Calculated properties

We ran BEEF-vdW on ordered Sn0.5Ge0.5S0.5Se1.5 [P3m1, No. 156] and found that its formation energy is -0.23 eV/atom. We ran HLE17 on β-molybdenum monoboride [Cmcm, No. 63] (under biaxial strain of -0.8% in the (001) plane) and found that its density of states within about 0.2 eV of the Fermi level is 0.460 states/eV per atom and its mean Fermi velocity is 5.507 10⁵ m/s. When Ta2W2Cu [I4/mmm, No. 139] is calculated with optB88-vdW, the calculated band gap is 0.00 eV. We ran PBEsol on HfN (hafnium mononitride) [P6_3/mmc, No. 194] (remark: without LO-TO splitting) and found that its highest zone-center phonon frequency is 667 cm-1. When Y2Ru3Ni [R-3m, No. 166] is calculated with PBEsol, the resistivity from phonons at 300 K (in the basal plane) is 25.75 μΩ cm, the resistivity from phonons at 300 K (along c) is 116.1 μΩ cm, the electron-phonon coupling constant λ is 0.407 and the electrons' mean free path at 300 K is 6.420 nm. When TiNbIn2 [P4/mmm, No. 123] is calculated with r2SCAN+D3(BJ), the formation energy is -0.19 eV/atom. We ran PET-OMAD-S (machine-learned potential) on GaAl5Sb3As3 [P3m1, No. 156] and found that its formation energy is -0.22 eV/atom. When SrAgSn [P63/mmc] (on the lattice of BaAgSn) is calculated with PBEsol (remark: doubtful), the resistivity from phonons at 300 K (along c) is 229.5 μΩ cm. We ran PBEsol on ordered Ba0.5Ca0.5CuSi [P-3m1, No. 164] and found that its formation energy is -0.34 eV/atom. We ran r²SCAN on B2 CoAl [Pm-3m] (+3% biaxial strain in the (111) plane, other dimensions held) and found that its density of states within about 0.2 eV of the Fermi level is 0.465 states/eV per atom, its mean Fermi velocity is 2.853 10⁵ m/s, its energy relative to the unstrained cell is 29.43 meV/atom and its mean in-plane stress, positive in tension is 13.00 GPa. When ordered Mg0.5Zn0.5Se [P-4m2, No. 115] (at a pressure of 1 GPa) is calculated with WC, the volume is 23.8 Å³/atom. We ran WC on Rh2Ni2Mg3In [Fmmm, No. 69] (remark: doubtful: it includes the strain energy of another functional's geometry) and found that its energy of mixing from RhNiMg2 and RhNiIn2 in the P4/mmm structure is -65.99 meV/atom. When zinc-blende aluminium nitride (+4.5% axial strain in the [001] direction) is calculated with PBEsol on HSE06 bands with spin–orbit coupling, the electron mobility at 300 K (mean over directions) is 725.7 cm²/(V s), the electron mobility at 300 K (along the stress) is 790.0 cm²/(V s), the electron mobility at 300 K (across the stress, on average) is 693.5 cm²/(V s), the hole mobility at 300 K (mean over directions) is 48.76 cm²/(V s), the hole mobility at 300 K (along the stress) is 29.98 cm²/(V s) and the hole mobility at 300 K (across the stress, on average) is 58.14 cm²/(V s). Experimentally, unstrained AlN (P63mc) has an electron mobility of 426 cm²/(V s). Experimentally, unstrained AlN (wurtzite, P63mc) has a hole mobility of 14 cm²/(V s) (300 K, intrinsic). We ran PBEsol on FeCo2Ga4 [I4/mmm, No. 139] and found that its net magnetic moment is 0.05 μB/atom. When MgTa2Zr [P4mm, No. 99] (at the lattice parameters of MgHf2Zr) is calculated with sX-LDA, the density of states within about 0.2 eV of the Fermi level is 1.038 states/eV per atom and the mean Fermi velocity is 3.078 10⁵ m/s. We ran HSE06 on BeZn2Te3 [P3m1, No. 156] (at a pressure of 1.5 GPa) and found that its calculated smallest direct gap is 2.811 eV. When TaWMoAs3 [R3, No. 146] (at the lattice parameters of TaWMoP3) is calculated with PBEsol, the lowest optical phonon at the zone centre (negative if imaginary) is 135.2 cm⁻¹. We ran r²SCAN on ordered IrBiSe0.5S0.5 [P2_1, No. 4] and found that its mean electron effective mass is 0.36 m_e. When CSi4 [I-4m2, No. 119] is calculated with PBEsol, the lowest optical phonon at the zone centre (negative if imaginary) is 101.1 cm⁻¹. We ran HSE06+D3(BJ) on ZrPt2S5Se [P3m1, No. 156] and found that its volume is 18.7 Å³/atom. When Ta5Ni2 [I4/mmm] is calculated with PBEsol, the volume is 15.6 Å³/atom. We ran HSE06 on SrPd2In [P63/mmc] (+0.5% uniaxial strain along [11-20]) and found that its calculated band gap is 0.00 eV. We ran SevenNet-l3i5 (machine-learned potential) on Rb2InBiCl6 [R3, No. 146] (remark: without LO-TO splitting) and found that its highest zone-center phonon frequency is 230 cm-1. When Sr6S5Te [C2/m, No. 12] is calculated with HSE06, the volume is 29.1 Å³/atom.